DFT results

We ran optB86b-vdW on In3Al2As2NP2 (space group Cm) (remark: doubtful: it includes the strain energy of another functional's geometry) and found that its enthalpy of mixing ΔH_mix from the Cm end members In₃Al₂N₃P₂ and In₃Al₂As₃P₂ is 0.342 meV/atom.